DFT results

When interstitial H near the monoclinic HfO2(001)/amorphous SiO2 interface (4.7 Å into the monoclinic HfO2 from interface 1, bonded to 1 O at charge +1, bonded to 3 Hf at charge -1, Fermi level at the VBM of monoclinic HfO2, against H2 molecules) is calculated with r2SCAN meta-GGA (remark: one site in one model; the H stays a proton, with its electrons on the stack's own atoms; not checked against measurements), the defect formation energy in charge state 0 is 2.64 eV.
When c-CH2CH2CH2CH2CH adsorbed on TiSi(210) with Si termination (cell axes b < c < a) is calculated with r²SCAN+rVV10//rev-vdW-DF2 (remark: the same calculation in rev-vdW-DF2 missed its lab check), the formation energy with CH4(g) and H2(g) as reference states is 4.05 eV.
When SiIN(CH3)2 adsorbed on Si-terminated tetragonal MoSi2(112) is calculated with optB88-vdW//rev-vdW-DF2 (remark: the same calculation in rev-vdW-DF2 missed its lab check; some starts fell apart, so it may be short-lived), the formation energy referenced to gas-phase CH4, NH3, SiH4, HI and H2 is -0.61 eV.
When AlH(Me-amd) adsorbed on Al-terminated θ-CuAl2(001) (Me-amd: N,N'-dimethylacetamidinate) is calculated with optB88-vdW//rev-vdW-DF2 (remark: the same calculation in rev-vdW-DF2 missed its lab check), the E_f (vs. Al(s), CH4(g), NH3(g), H2(g)) is 1.96 eV.